Computed values

PBEsol run on Sr2HfO3F2 [P4/nmm] finished: calculated VBM–CBM gap = 3.67 eV
HSE06 run on Mn2NiPt9 [P-3m1] (remark: doubtful) finished: cell volume per atom = 14.9 Å³/atom